Simulation summary

monoclinic In₂SSeTe [Cm, no. 8], atomically thin sheet, 1L by r2SCAN+D3(BJ) (remark: doubtful) => electron affinity χ 5.0 eV